Calculated properties

compound	symmetry	system	functional	remark	result
hydroxylated (101) face of α-cristobalite (SiO2) bearing 4.9 Q³ silanols per nm²	-	etch step (*O)3Zr(OH) + HF(g) + H2O(g) → (*O)3ZrF + H2O(g) + H2O(g) (HF replacing OH, with H2O as the proton's relay; Zr in place of the reacting Si atom), simulation cell of 1.63 nm²	RPBE//r2SCAN+rVV10	r2SCAN+rVV10 missed its lab check on barriers; a barrierless path may exist; a higher saddle may lie on the way; the saddle covers only a later part of the step; the saddle covers only part of the step; the saddle may be that of another motion	reverse barrier (from the adsorbed products) 0.11 eV
polar orthorhombic HfO2	No. 29	hafnium–oxygen divacancy, charge -1, spin 1/2, on the O site with 3 Hf at a mean 2.10 Å, about C1 symmetry, nucleus: Hf with 7 O at 2.03 to 2.25 Å, 2.08 Å from the atom with the most spin	PBEsol on HSE06 geometries	this charge is never the stable one; the electron may be partly the host's own	net spin on the atom (in its Voronoi cell) -0.011 electrons
decomposition of surface-bound CH2CHCH2 to surface-bound CH2CHCH and hydrogen adatom on Ru(0001)	-	-	harmonic transition-state theory on optB88-vdW//rev-vdW-DF2	the same calculation in rev-vdW-DF2 missed its lab check on barriers	log10 of the forward rate constant in s⁻¹ (200 °C) 10.0; log10 of the forward rate constant in s⁻¹ (300 °C) 10.5; log10 of the forward rate constant in s⁻¹ (400 °C) 10.9; log10 of the backward rate constant in s⁻¹ (300 °C, per site at unit coverages) 7.7
wurtzite AlN	P63mc	Li on Al's site, in its lowest form at each charge	DFT-r2SCAN	not checked against measurements	lowest principal value of the elastic dipole (positive if it expands the crystal) (charge -1, Fermi level at the valence band top) -5.5 eV; middle principal value of the elastic dipole (positive if it expands the crystal) (charge -1, Fermi level at the valence band top) 10.1 eV; highest principal value of the elastic dipole (positive if it expands the crystal) (charge -1, Fermi level at the valence band top) 10.1 eV
β-Si3N4	-	C-for-Si substitution complexed with a Mg-for-Si substitution, charge 0, atom: N with 1 C at 1.32 Å, 1 Si at 1.73 Å and 1 Mg at 2.00 Å, 1.3 Å from the defect	PBEsol ΔSCF on r2SCAN geometries	such values missed their lab check	core-level N 1s binding-energy shift (relative to the same site in the perfect crystal) -0.19 eV; core-level N 1s binding-energy shift (relative to the mean over N's sites in the perfect crystal) -0.09 eV
oxygen vacancy near the a-SiO2/β-Ga2O3(010) interface	-	0.8 Å into the β-Ga2O3 from interface 1, total charge +1, reaction: H in the O vacancy → the vacancy + H on a nearby anion	HISS + transition-state theory with a kT/h prefactor	one path at one site in one model; may include a change elsewhere in the stack; the products have a lower arrangement; not checked against measurements	log10 of the zero-point-corrected reverse rate per second (at 125 °C) -0.2; log10 of the zero-point-corrected reverse rate per second (at 400 °C) 5.4
amorphous InGaZnO4 generated with a cooling rate of 3 K/ps	-	In atom (bonded to 6 O; 3.70 Å from the defect) at an O vacancy (charge +2; the missing O was bonded to 2 Ga and 1 Zn; nearest metals Ga at 1.9 Å, Ga at 2.0 Å, Zn at 2.7 Å, Zn at 2.8 Å and Zn at 3.2 Å)	DFT-r2SCAN	not checked against measurements; a learned potential made the glass; without the cell's charged background, about 0.2 eV higher per unit of positive charge; with the core hole its sign may differ	initial-state In 1s binding-energy shift (relative to its element's mean in the defect-free film) 0.16 eV; initial-state In 1s binding-energy shift (relative to the same atom without the defect) 0.18 eV
wurtzite GaN with Sc on 33.3% of the cation sites	-	stress-free, one quasi-random Ga32Sc16N48 cell, uniform polarization reversal through the layered hexagonal structure	DFT-r2SCAN	-	spontaneous polarization (half the charge switched along c) 116.6 μC/cm²
Sn(NMe2)4 adsorbed on 4H-SiC(0001), with one OH on each top Si atom	-	intact molecule, surface coverage 1.02 nm^-2	r2SCAN+rVV10	an idealized termination	shortest hydrogen bond (O-H···N, from the surface's H to the acceptor) 1.90 Å; largest change in Sn-N bond length on adsorption 0.037 Å; largest change in C-N bond length on adsorption 0.016 Å; largest change in C-H bond length on adsorption -0.014 Å
the first transition state in the aqueous cleavage of the B-O bond of [B(OH)3-OSiH3]⁻ (a cluster model of borosilicate glass) by acid hydrolysis with H3O⁺	-	3 further explicit waters, etchant at 1 mol/L, dissociative path; at this point: B-O breaks	ωB97M-V/SMD//B3LYP-D4	-	B-O Wiberg bond order (bond to the leaving group) 0.33; intrinsic atomic orbital charge on the central B 0.92 e; intrinsic atomic orbital charge on the leaving O -0.82 e
bare rutile TiO2(110)	-	ordered monolayer of the phosphonic acid C8H19O3P (R-PO(OH)2 → RPO3H* + H*, R = octyl, H* on a surface anion), 5.23 × 10¹⁴ molecules/cm², 2 per cell	rev-vdW-DF2	this kind of calculation missed its lab check; sensitive to the slab's thickness; such tilts were far too large; not every molecule is bonded to the surface; protons moved, so the layer isn't quite the equation's product	mean tilt of the tails from the surface normal 23.5 degrees
adsorbed Ni(CH2CHCH2) on Si-terminated NiSi2(111)	-	-	r2SCAN+rVV10//rev-vdW-DF2	the same calculation in rev-vdW-DF2 missed its lab check	formation energy (against Ni(s), CH4(g) and H2(g)) 1.83 eV
gas-phase complex formed between MoCl5 and (CH3)3CNH2 before protolysis releases HCl and leaves Mo((CH3)3CNH)Cl4	-	calculated as a doublet	ωB97X-D3(BJ)	-	entropy at 298 K and 1 bar relative to the separated reactants -193.4 J/(mol K); total Hirshfeld charge on the first reactant's atoms -0.20 e; net spin population on the first reactant's atoms 0.99
the gas-phase reaction GaEt3 → GaHEt2 + C2H4	-	-	ωB97M-V//PBE0-D3(BJ)	this method missed its lab check	activation enthalpy at 298 K (one step) 141.6 kJ/mol; Gibbs energy of activation at 298 K and 1 bar (one step) 148 kJ/mol; Gibbs energy of activation at 500 K and 1 bar (one step) 150 kJ/mol; Gibbs energy of activation at 700 K and 1 bar (one step) 151 kJ/mol
zinc-blende ZnSe	F-43m	O on Se's site	DFT-HSE06	-	only stable charge 0.00 e
B-Ta2O5	No. 15	La-for-Ta substitution	DFT-HSE06	less sure for a partly filled d or f shell; the host's gap is unsure	transition level above valence band (+2/0) 1.27 eV; transition level below conduction band (+2/0) 3.49 eV; transition level above valence band (0/-2) 1.70 eV; transition level below conduction band (0/-2) 3.06 eV